According to rev-vdW-DF2, V(NMe2)4 adsorbed on bare Cu(111) (molecular adsorption, coverage 1.14 nm⁻²) has a shortest bond from adsorbate N to surface Cu of 2.21 Å.